{"compound": "RuPt₅", "space_group": "P4/mmm", "method": "rev-vdW-DF2", "near-Fermi-level density of states (DOS, window half-width ≈ 0.2 eV) [states/eV per atom]": 1.425}
{"compound": "SrPdAuSn₂", "space_group": "P4/nmm", "system": "(100) surface plane, d_slab = 4.7 Å", "method": "HSE06", "remark": "doubtful", "near-Fermi-level density of states (DOS, window half-width ≈ 0.2 eV) [states/eV per atom]": 0.556}
{"compound": "Ba₅ZnIn₂", "system": "(010)-cut slab, roughly 7 angstroms thick, using the ordered phase's crystallographic axes", "method": "PBEsol", "near-Fermi-level density of states (DOS, window half-width ≈ 0.2 eV) [states/eV per atom]": 0.859}
{"compound": "Hf3Mn2Pd", "space_group": "P4/mmm", "system": "(110) surface, 4.5 Å film", "method": "HSEsol", "near-Fermi-level density of states (DOS, window half-width ≈ 0.2 eV) [states/eV per atom]": 0.425, "spin polarization P close to the Fermi level [%]": 22.04, "highest spin moment of any atom [μ_B]": 3.752}
{"compound": "SnTe3", "space_group": "P4/nmm", "system": "(100) surface, 6.6 Å film", "method": "PBEsol", "near-Fermi-level density of states (DOS, window half-width ≈ 0.2 eV) [states/eV per atom]": 0.286}
{"compound": "Ni₄Au₃", "space_group": "I4/mmm", "system": "(100) surface plane, d_slab = 4.1 Å", "method": "vdW-DF2", "near-Fermi-level density of states (DOS, window half-width ≈ 0.2 eV) [states/eV per atom]": 1.010, "spin polarization P close to the Fermi level [%]": -65.09, "highest spin moment of any atom [μ_B]": 0.787}
{"compound": "Fe₅Co₆Si", "space_group": "Immm", "system": "(001) surface plane, d_slab = 11.8 Å", "method": "HSE06", "near-Fermi-level density of states (DOS, window half-width ≈ 0.2 eV) [states/eV per atom]": 0.139, "spin polarization P close to the Fermi level [%]": 68.15, "highest spin moment of any atom [μ_B]": 3.435}
{"compound": "elpasolite Rb₂NaNiF₆", "method": "PBEsol", "near-Fermi-level density of states (DOS, window half-width ≈ 0.2 eV) [states/eV per atom]": 0.478, "spin polarization P close to the Fermi level [%]": 100, "highest spin moment of any atom [μ_B]": 0.795}
{"compound": "Ta₅Rh₄Pt", "space_group": "P4/mmm", "system": "(101) surface plane, d_slab = 5.6 Å", "method": "r2SCAN", "near-Fermi-level density of states (DOS, window half-width ≈ 0.2 eV) [states/eV per atom]": 1.023}
{"compound": "Ba6PN2", "space_group": "C2/m", "system": "(010) surface, 4.1 Å film", "method": "HSE06", "near-Fermi-level density of states (DOS, window half-width ≈ 0.2 eV) [states/eV per atom]": 0.427}
{"compound": "Ti₂W", "space_group": "I4/mmm", "method": "LDA", "near-Fermi-level density of states (DOS, window half-width ≈ 0.2 eV) [states/eV per atom]": 1.723, "mean Fermi speed [10⁵ m/s]": 2.633}
{"compound": "AuBi", "space_group": "Fddd", "system": "(010) surface plane, d_slab = 9.1 Å", "method": "HISS", "remark": "doubtful", "near-Fermi-level density of states (DOS, window half-width ≈ 0.2 eV) [states/eV per atom]": 0.404}
{"compound": "MgLaSn", "space_group": "P4/nmm", "system": "(100) surface, 18.4 Å film", "method": "LDA", "near-Fermi-level density of states (DOS, window half-width ≈ 0.2 eV) [states/eV per atom]": 0.914}
{"compound": "Be₂Zr", "space_group": "P6/mmm", "method": "HSE06", "near-Fermi-level density of states (DOS, window half-width ≈ 0.2 eV) [states/eV per atom]": 0.463, "mean Fermi speed [10⁵ m/s]": 5.679}
{"compound": "CaCo₄In₆", "space_group": "I-42m", "system": "(001) surface plane, d_slab = 9.5 Å", "method": "PBEsol", "near-Fermi-level density of states (DOS, window half-width ≈ 0.2 eV) [states/eV per atom]": 1.082, "highest spin moment of any atom [μ_B]": 0.954}
{"compound": "ordered TaNiGe₀.₅Si₀.₅", "space_group": "Pmc2₁", "system": "(010) surface plane, d_slab = 7.1 Å", "method": "PBEsol", "near-Fermi-level density of states (DOS, window half-width ≈ 0.2 eV) [states/eV per atom]": 0.845}
{"compound": "LaAu₃Ge", "space_group": "Cm", "system": "(010) surface plane, d_slab = 6.5 Å", "method": "HSE06", "near-Fermi-level density of states (DOS, window half-width ≈ 0.2 eV) [states/eV per atom]": 0.411}
{"compound": "CoFe", "space_group": "Pm-3m", "system": "(110) surface plane, d_slab = 4.0 Å", "method": "LDA", "near-Fermi-level density of states (DOS, window half-width ≈ 0.2 eV) [states/eV per atom]": 0.863, "spin polarization P close to the Fermi level [%]": -41.95, "highest spin moment of any atom [μ_B]": 2.712, "magnetocrystalline anisotropy per atom (positive favours an easy axis over an easy plane) [meV per atom]": 0.033, "MCA energy per film area (positive: easy axis, negative: easy plane) [mJ/m²]": 0.195, "m_L (most magnetic element) [μ_B]": 0.064}
{"compound": "Nb₃WMo₈", "space_group": "Immm", "system": "(001) surface plane, d_slab = 9.5 Å", "method": "PBEsol", "near-Fermi-level density of states (DOS, window half-width ≈ 0.2 eV) [states/eV per atom]": 0.900}
{"compound": "YPdGa2", "space_group": "Cmcm", "system": "(010) surface, 5.0 Å film", "method": "r2SCAN+D3(BJ)", "near-Fermi-level density of states (DOS, window half-width ≈ 0.2 eV) [states/eV per atom]": 0.653}
{"compound": "ZrTaC₂", "space_group": "Pmmn", "system": "(010) surface plane, d_slab = 9.1 Å", "method": "PBEsol", "near-Fermi-level density of states (DOS, window half-width ≈ 0.2 eV) [states/eV per atom]": 0.198}
{"compound": "In₂Se (diindium selenide)", "system": "(001)-cut slab, roughly 9 angstroms thick", "method": "PBEsol", "near-Fermi-level density of states (DOS, window half-width ≈ 0.2 eV) [states/eV per atom]": 0.381}
{"compound": "RuCo2CuAl4", "space_group": "I4/mmm", "system": "(100) surface, 7.9 Å film", "method": "r2SCAN", "near-Fermi-level density of states (DOS, window half-width ≈ 0.2 eV) [states/eV per atom]": 0.367, "spin polarization P close to the Fermi level [%]": -6.57, "highest spin moment of any atom [μ_B]": 1.304}
{"compound": "Ru2Co3", "system": "(001) film, about 13 Å thick ({110} on the underlying cubic axes)", "method": "HSE06", "near-Fermi-level density of states (DOS, window half-width ≈ 0.2 eV) [states/eV per atom]": 0.430, "spin polarization P close to the Fermi level [%]": -22.32, "highest spin moment of any atom [μ_B]": 2.237}
{"compound": "LuPtSn", "space_group": "P-62m", "system": "(10-10) surface plane, d_slab = 12.8 Å", "method": "r2SCAN", "near-Fermi-level density of states (DOS, window half-width ≈ 0.2 eV) [states/eV per atom]": 0.490}
{"compound": "In₂Au₂Sn", "space_group": "P2₁/m", "system": "(010) surface plane, d_slab = 7.1 Å", "method": "r2SCAN+SOC", "near-Fermi-level density of states (DOS, window half-width ≈ 0.2 eV) [states/eV per atom]": 0.516}
{"compound": "K₂NaZnF₆", "space_group": "Fm-3m", "system": "(110) surface plane, d_slab = 5.9 Å", "method": "PBEsol", "near-Fermi-level density of states (DOS, window half-width ≈ 0.2 eV) [states/eV per atom]": 0.729}
{"compound": "RuPt", "space_group": "R-3m", "system": "(11-20) surface plane, d_slab = 8.1 Å", "method": "MS-PBEl", "near-Fermi-level density of states (DOS, window half-width ≈ 0.2 eV) [states/eV per atom]": 1.544}
{"compound": "Pt2NiCu3", "space_group": "I41/amd", "system": "(001) surface, 11.0 Å film", "method": "optPBE-vdW", "near-Fermi-level density of states (DOS, window half-width ≈ 0.2 eV) [states/eV per atom]": 1.031}
{"compound": "Sc4Te4Se", "space_group": "C2/m", "system": "(110) surface, 3.8 Å film", "method": "LDA", "near-Fermi-level density of states (DOS, window half-width ≈ 0.2 eV) [states/eV per atom]": 0.632}
{"compound": "CaCuAl", "space_group": "Pnma", "system": "(100) surface plane, d_slab = 14.0 Å", "method": "HSE06", "near-Fermi-level density of states (DOS, window half-width ≈ 0.2 eV) [states/eV per atom]": 0.328}
{"compound": "Zr₂Nb₂C₃", "space_group": "R-3m", "system": "(11-20) surface plane, d_slab = 8.0 Å", "method": "r2SCAN", "near-Fermi-level density of states (DOS, window half-width ≈ 0.2 eV) [states/eV per atom]": 0.582}